Simulation summary

When orthorhombic CrVO4 (Cmcm) is calculated with r2SCAN meta-GGA, the ΔHf is -2.5 eV atom⁻¹.
When CGe2Si (Cm, no. 8) is calculated with GGA-PBEsol, the ΔHf is 0.5 eV atom⁻¹.